* cubic NaAg2 (space group Fd-3m, no. 227), neutral interstitial hydrogen (H(i)), supercell of 24 atoms, under sodium-rich conditions: LAK (remark: doubtful: it includes the strain energy of another functional's geometry) E_form 0.60 eV